Computed values

Formula, System, Functional, Remark, Valence band maximum below the vacuum level [eV]
InSe, ultrathin sheet, DFT (PBE), -, 5.80
Hf2ZrTi2S10, "sheet, -0.5% uniaxial strain in its plane, at right angles to a shortest lattice vector", DFT (PBEsol), -, 6.05
Ge₂SSe, ultrathin sheet, DFT (PBE), -, 4.35
MoTe₂, "ultrathin sheet, isotropic in-plane strain of +3.6%", r2SCAN meta-GGA, -, 5.26
SnGeSe₂, "ultrathin sheet, isotropic in-plane strain of +1.5%", r²SCAN+rVV10, -, 5.14
Mg2SnBr6, sheet, DFT (PBE), -, 6.42
MoSe₂, "ultrathin sheet, isotropic in-plane strain of +1.5%", DFT (PBEsol), -, 5.43
CdSe, ultrathin sheet, WC, doubtful, 6.06
HfS₃, ultrathin sheet, r2SCAN meta-GGA, -, 6.17
PbSe, ultrathin sheet, HSEsol, -, 4.96
SnGeBi₄Te₈, "ultrathin sheet, uniaxial strain of +2% in the sheet plane, transverse to the shortest primitive vector, no Poisson relaxation", DFT (PBEsol), doubtful, 5.16
SnSb₂Te₄, "ultrathin sheet, isotropic in-plane strain of +3%", DFT-LDA, -, 5.22
PbI₂, ultrathin sheet, DFT (PBEsol), -, 6.32
CdH₂O₂, ultrathin sheet, r2SCAN meta-GGA, -, 4.67
BiSbTe₃, ultrathin sheet, DFT-LDA, -, 4.54
BiSbSeTe₂, "ultrathin sheet, isotropic in-plane strain of +1%", DFT (PBE), -, 5.25